Computed values

Compound & Space group & Functional & Formation energy [eV per atom] \\
\hline
FeCo₂Ni & P4/mmm & DFT (PBEsol) & -0.02 \\
Sc₂Se₂Te & Immm & DFT (PBEsol) & -1.53 \\